First-principles data

| compound | symmetry | case | theory | remark | result |
|---|---|---|---|---|---|
| HfMoN₂(100) surface | Pnma | d_slab = 13.6 Å | HSE12s | - | E_vac − EF 4.5 eV |
| ZrCd₃(111) surface | Pm-3m | d_slab = 10.0 Å | hybrid DFT (HSE06) | doubtful: it includes the strain energy of another functional's geometry | E_surf 1.1 J/m² |
| Y₃C | Immm | - | DFT (PBEsol) | - | D(E) averaged from about 0.2 eV below to about 0.2 eV above EF 1.314 states/eV per atom; Fermi-surface average of vF 2.135 10⁵ m/s |
| Mg₂Ru₂Sn | - | slab cut parallel to the (100) plane, thickness ≈ 10 Å, indices referred to the ordered cell, Ag substituted for the outermost Mg | HISS | doubtful: the cells may be in different spin or electronic states, so their differences needn't come from the stated change | E_vac − EF 4.3 eV |
| SrAuSbSe₃(010) surface | P2₁/m | d_slab = 6.0 Å | rMS-RPBEl | - | electron affinity χ 3.6 eV |
| WMo₂S₅Te | Cm | two-dimensional structure, 1 monolayer | MGGAC | doubtful | VBM depth below vacuum 5.6 eV |
| ordered Cs₀.₅Rb₁.₅PdH₂ | Amm2 | - | DFT (r2SCAN) | - | calculated band gap Eg 1.2 eV |
| Ti₂RuPtBi₂ | I-42d | - | DFT (r2SCAN) | - | atomic volume 21 Å³ per atom |
| Mg₂Nb₂O₇(010) surface | C2/m | d_slab = 4.4 Å | N12-SX | - | electron affinity χ 2.1 eV |
| CaFeSn3 | I4mm | neutral Fe vacancy, 25-atom cell, from the pure elements | r2SCAN+rVV10 | doubtful: it includes the strain energy of another functional's geometry | energy of formation -0.3 eV |
| CsO₄Br(001) surface | I4₁/amd | d_slab = 11.1 Å | HSE12s | - | calculated Eg (direct) 6.384 eV |
| Mn₂GeSe₄(101) surface | I-42m | d_slab = 15.2 Å | MGGAC | not the ground state | VBM depth below vacuum 6.2 eV |
| SrCu₂In₅(001) surface | C2/m | d_slab = 4.0 Å | DFT (r2SCAN) | - | E_surf 0.8 J/m² |
| Ni₇Zn₃ | C2/m | Al_Ni (site 2 of 4), x_Al = 14.3% | DFT (r2SCAN) | - | D(E) averaged from about 0.4 eV below to about 0.4 eV above EF 0.748 states/eV per atom; spin polarization near the Fermi level -13.23 %; net spin magnetization integrated over the cell 0.455 μB; largest local spin magnetic moment μ_spin 0.167 μB |
| PbSnTe₂ | Amm2 | Sb_Sn, 1 in every 6 substituted | r2SCAN+rVV10 | doubtful | ΔE_sub 0.7 eV |
| La2SnSe5 | Pbam | - | MACE-MPA-0 (machine-learned potential) | - | lowest Γ-point phonon frequency excluding acoustic modes (imaginary reported as negative) 40.59 cm^-1 |
| Pt₄Ti₃PdSi₂Ge₂ | I4mm | - | DFT (PBEsol) | - | atomic volume 15 Å³ per atom |
| CsCl-type IrAl | - | Mg_Al, 1 in every 16 substituted | LAK | doubtful: it includes the strain energy of another functional's geometry | ΔE_sub 0.1 eV |
| ordered Sn₁.₅Si₃.₅C | Cm | - | DFT (PBEsol) | - | E_f 0.2 eV per atom |
| Ti₂PtCuAl₂(11-20) surface | P-6m2 | d_slab = 8.7 Å | MS-B86bl | doubtful: it includes the strain energy of another functional's geometry | E_surf 1.8 J/m² |
| Sc₂Se₂Te(100) surface | Immm | d_slab = 7.8 Å | DFT (LDA) | - | electron affinity χ 4.3 eV |
| SrRuCoO₆ | P312 | Hᵢ⁰, supercell size: 27 atoms | DFT (PBEsol) | - | net spin magnetization integrated over the cell 3.967 μB; largest local spin magnetic moment μ_spin 1.001 μB |
| LaY₅N₆ | C2/m | Sr_Y (site 2 of 3), 1 in every 20 substituted | DFT (r2SCAN) | - | a 6.101 Å; lattice constant b 10.57 Å; c-axis lattice parameter 6.102 Å; average nearest-neighbor distance at the 6-coordinate dopant site 2.631 Å; relative change in volume per atom 0.913 % |
| Ti₆GaSn₂ | P31m | Hᵢ⁰, supercell size: 27 atoms | DFT (LDA) | - | D(E) averaged from about 0.4 eV below to about 0.4 eV above EF 0.898 states/eV per atom |